First-principles data

interstitial H in amorphous InGaZnO4, 168-atom sample no. 5, Fermi level at the conduction band minimum, against ½H2 by HISS (remark: a learned potential made the glass; not checked against measurements; includes a lasting rearrangement of the glass) → formation energy at the most stable site (charge -1, as a hydroxyl beside two trapped electrons) -0.85 eV